Compound & Space group & Case & Theory & B$_0$ [GPa] \\
\hline
Ni$_8$Mg & No. 139 & lattice fixed to that of Ni$_8$Al & r²SCAN & 208 \\
Hf$_2$FeCo$_6$ & No. 12 & - & PET-OMat-S (machine-learned potential) & 156 \\
NaAg$_2$InCl$_6$ & No. 146 & - & MACE-MPA-0 (machine-learned potential) & 26 \\
Ta$_2$Al & No. 139 & - & PET-OMat-S (machine-learned potential) & 164 \\